| crystal | space group | system | theory | remark | result |
|---|---|---|---|---|---|
| Au5Ag2Zn5 | C2/m, #12 | Co_Au defect (next to 4 Ag, 2 Au and 6 Zn), 1 in every 15 substituted | r2SCAN meta-GGA | doubtful | density of states within about 0.4 eV of the Fermi level 0.278 states/eV per atom |
| In2STe2 | Imm2, #44 | (100) face, slab thickness = 6.5 Å | rev-vdW-DF2 | - | ionization energy 5.6 eV |
| ordered In0.75Ga0.25P | P-4m2, #115 | B_Ga defect, 1 in every 4 substituted | DFT (PBEsol) | - | substitution energy 1.7 eV |
| Nb4IrPd3Si4 | Pm, #6 | Ga_Si defect (site 4 of 4), 1 in every 8 substituted | r2SCAN meta-GGA | - | lattice constant a 6.449 Å; lattice constant b 3.783 Å; lattice constant c 7.417 Å; mean distance from the doped site to its 9 nearest neighbours 2.623 Å; change in volume per atom 0.611 % |